| Crystal | Space group | Theory | Orientationally averaged effective hole mass (harmonic average) [m_e] |
|---|---|---|---|
| ordered ZnS0.2Se0.6Te0.2 | R3m | r²SCAN+rVV10 | 0.316 |